## K₂MgOs₃O₁₂ in R3̄m
r2SCAN results
magnetization M: 0.00 μB per atom

## Ba₂CaSn₆ in P3̄m1
r2SCAN results
avg. Im ε_inter for λ from 800 to 2500 nm: 27

## Fe₂VSe₄ in Cm
r2SCAN+rVV10 results
EFG V_zz (V): -3.80 ×10²¹ V/m²
EFG asymmetry parameter η at the V site: 0.35
magnitude of e²qQ/h at the V site: 4.77 MHz
frequency of the uppermost V NQR line: 1.01 MHz

## RuPd₃In₄ in P4/mmm
r2SCAN results
intraband plasma frequency: 5.19 eV
rms electron group velocity at E_F: 7.61 ×10⁵ m/s
ρ·λ: 14.4 ×10⁻¹⁶ Ω m²
plasma frequency along the direction where it is lowest: 4.12 eV
maximum plasma frequency: 5.65 eV
ρ_0λ along the best axis: 12.1 ×10⁻¹⁶ Ω m²

## La₅ZnGa₄ in P4/mmm
r2SCAN results
optical absorption per unit volume of a small spherical particle in water between 400 and 700 nm: 16 μm²/μm³
optical absorption per unit volume of a small spherical particle in water between 700 and 1350 nm: 3.7 μm²/μm³

## C₆H₁₂CaO₁₄P₂ in P1̄
r2SCAN+rVV10 results
bulk modulus B: 20 GPa

## CsMnZrF₇ in Cmcm
r2SCAN+U results
E_f: -3.59 eV per atom

## Ba₂CaAg₂S₄ in C2/m
r2SCAN+rVV10 results
distance to the convex hull: 29 meV atom⁻¹
cohesive energy of the solid: 4.47 eV per atom
calculated density: 5.02 g/cc